Simulation summary

When monoclinic ordered GeSe0.5Te0.5 [P21/m] (shear strain of +3.38% between the [100] and [010] directions) is calculated with GW (G0W0 from PBE) (remark: doubtful: the step to a band edge, which was taken from another method's bands, may not hold here), the calculated band gap is 0.4 eV.